DFT results

PBEsol+DMFT gives rock salt TiC (Fm-3m) a highest long-lived on-site d-electron moment in the paramagnetic (PM) phase of 0.037 μB, a largest instantaneous d-shell magnetic moment of 1.484 μB and a quasiparticle mass enhancement of 1.037.